{"compound": "wurtzite gallium(III) nitride", "system": "manganese incorporated on the gallium sublattice adjacent to zinc incorporated on the gallium sublattice, charge -1, spin 2, about Cs symmetry, nucleus: Ga with 4 N at 1.92 to 1.95 Å, 3.2 Å from the atom with the most spin, mean of 2 alike", "method": "DD-PBE0 on HSE06 geometries", "remark": "the isotropic part lacks core polarization", "isotropic ⁶⁹Ga hyperfine coupling a [MHz]": 13.2, "axial ⁶⁹Ga hyperfine coupling b (A∥ = a + 2b) [MHz]": 0.89}
{"compound": "β-Ga2O3", "space_group": "C2/m", "system": "C on O's site next to Mg on Ga's site, charge 0, spin 1/2, on the O site with 3 Ga at a mean 1.91 Å and the Ga site with 6 O at a mean 2.00 Å, about C1 symmetry, nucleus: Ga with 3 O at 1.83 to 1.89 Å and 1 C at 1.93 Å, 1.93 Å from the atom with the most spin", "method": "r2SCAN on HSE06 geometries", "remark": "the isotropic part lacks core polarization; in a test radical the isotropic part was over 25% off the all-electron value", "isotropic ⁶⁹Ga hyperfine coupling a [MHz]": -110, "axial ⁶⁹Ga hyperfine coupling b (A∥ = a + 2b) [MHz]": 9.84}